Within harmonic transition-state theory on r2SCAN+rVV10//rev-vdW-DF2, the bond scission of adsorbed RuOF4 that gives RuF4* and O* on ruthenium (0001) (remark: the same calculation in rev-vdW-DF2 missed its lab check on barriers; the saddle has no imaginary mode on a rigid slab) is found to have a log10 of the forward rate constant in s⁻¹ (200 °C) of 12.5, a log10 of the forward rate constant in s⁻¹ (300 °C) of 12.6, a log10 of the forward rate constant in s⁻¹ (400 °C) of 12.6, a log10 of the backward rate constant in s⁻¹ (300 °C, per site at unit coverages) of 4.3 and a log10 of the reaction probability per collision from the gas (300 °C) of 0.0.

the reaction Rh(acac)(CO)2* → Rh(acac)(CO)* + CO* on Rh(111) precovered with 3.8 NH per nm² (1.57 nm² cell, acac: acetylacetonate) was studied in harmonic transition-state theory on optB88-vdW//rev-vdW-DF2 (remark: the same calculation in rev-vdW-DF2 missed its lab check on clean surfaces' barriers; may be too fast, as any rise to the separated fragments isn't counted), where its log10 of the forward rate constant in s⁻¹ (200 °C) equals 9.0, its log10 of the forward rate constant in s⁻¹ (300 °C) equals 9.7, its log10 of the forward rate constant in s⁻¹ (400 °C) equals 10.2 and its log10 of the reaction probability per collision from the gas (300 °C, if the layer doesn't block it) equals 0.0.